First-principles data

| Formula | Space group | System | Functional | Remark | Zirconium-91 principal hyperfine coupling (smallest in magnitude) [MHz] | A(⁹¹Zr) principal value (middle in magnitude) [MHz] | A(⁹¹Zr) principal value (largest in magnitude) [MHz] |
|---|---|---|---|---|---|---|---|
| monoclinic ZrO2 | P21/c | Nb on Zr's site next to a vacancy of O, charge 0, spin 1/2, on the O site with 4 Zr at a mean 2.21 Å, about C1 symmetry, nucleus: Zr with 6 O at 2.07 to 2.22 Å, 3.39 Å from the atom with the most spin | HSE06 hybrid DFT | hardly checked against measurements for such a metal; the isotropic part is numerically unsure by about 3 MHz; the isotropic part lacks core polarization | 10.6 | 13.1 | 17.0 |